Calculated properties

Crystal & System & Theory & Remark & Shortest Mn-Ni distance [Å] & Shortest Mn-Si distance [Å] & Expansion normal to the boundary, relative to the clean one [Å] & Magnetic moment of the Mn solute [μB] \\
\hline
Mn_Si substitutional defect at the (111) twin boundary of MnP-type NiSi & 0.88 solute atoms per nm² & r²SCAN & the solute's site lies off the boundary plane & 2.42 & 2.64 & 0.01 & 3.86 \\